Calculated properties

| Formula | Space group | Theory | Result |
|---|---|---|---|
| K$_{4}$RhSbCl$_{12}$ | P4/mmm | r²SCAN+rVV10 | E$_{hull}$ 0.0 meV/atom; energy of cohesion 3.16 eV per atom; density 2.87 g/cm³; DFT+SOC formation energy -1.595 eV per atom |
| Ba$_{2}$Pt$_{4}$CuGa$_{3}$ | P-4m2 | DFT (r2SCAN) | atomic volume 20.6 Å^3/atom |